Computed values

With DD-RSH-CAM, we obtain for a Si-for-O substitution in rutile O₂Sn (#136) (remark: this charge state isn't settled) a Si displacement from the ideal lattice site, charge state +6 of 1.70 Å, a Si displacement from the ideal lattice site, charge state +4 of 1.74 Å, a closest silicon–oxygen distance, charge state +2 of 1.62 Å and a Si displacement from the ideal lattice site, charge state +2 of 2.09 Å.

With HSE06, we obtain for a Si-for-N substitution in GaN a Si displacement from the ideal lattice site, charge state +3 of 1.81 Å.